DFT results

We ran PET-MAD, on structures that it relaxed and DFT didn't on a (0001)-oriented Sc₅Hf₃ surface [P6̄m2, No. 187] (remark: on the Sc side of (0001), next to Sc) and found that its barrier to splitting adsorbed CH4 by a learned potential, which relaxed the structures is 0.23 eV, its transition-state energy for splitting CH4 by a learned potential, which relaxed the structures is -0.01 eV and its energy of CH4's fragments side by side by a learned potential, which relaxed the structures is -1.90 eV.